DFT results

* C18H10S2 [P21/c]: HSE06 hybrid DFT computed lowest direct bandgap 2.63 eV, computed band-gap energy (incl. SOC) 2.63 eV
* CoGa5 [I4/mcm]: r2SCAN meta-GGA interband part of Im ε(ω) at a photon energy of 3 eV 36, interband part of Im ε(ω) at a photon energy of 5 eV 7.6